PBEsol on HSE06 geometries predicts that substitutional Ni on the Ga site in wurtzite GaN (space group P6<sub>3</sub>mc) (charge 0, spin 3/2, about C3v symmetry, nucleus: Ga with 4 N at 1.94 to 1.96 Å, 3.17 Å from the atom with the most spin, mean of 3 alike, the higher in isotropic coupling's size of 2 such) (remark: the isotropic part lacks core polarization) has a ⁶⁹Ga isotropic hyperfine coupling of -1.40 MHz and a dipolar hyperfine coupling T(⁶⁹Ga) (A∥ = A<sub>iso</sub> + 2T) of 1.35 MHz.